Simulation summary

According to MACE-MPA-0 (machine-learned potential), Hf3TiO8 [C222] has an energy of formation of -3.6 eV per atom.
At the GGA-PBE level, Hf₂AlRbS₄O₂ [Cmmm] shows a volume of 21 Å³ per atom.
According to PBE+D3(BJ), a 2D form of 1T-tin diselenide (5-layer-thick film) has an electron affinity of 5.3 eV. When SnSe2 (P-3m1) is measured, the electron affinity is 5.18 eV (n-type).
At the PBEsol+SOC level, S_P (next to 3 Mo, 1 Ta and 2 W) in Mo₂WTaP₄ [Amm2] (25% S doping) shows a density of states within about 0.4 eV of the Fermi level of 0.482 states/eV per atom.